A surface Hf atom (bonded to 3 O, 4 F and H; 2.1 Å below the adsorbate-free surface's top heavy atom) beside intact adsorbed SiH2(NHtBu)2 on fluorinated m-HfO$_{2}$($\bar{1}$11) at a coverage of 18.3 F atoms nm⁻² (surface coverage 0.76 nm⁻²) was studied in r2SCAN on r2SCAN+rVV10 geometries (remark: the surface is metastable, as it has a lower form; a bond of the surface opens), where its atoms-in-molecules (AIM) charge on Hf in the ground state equals 2.67 e.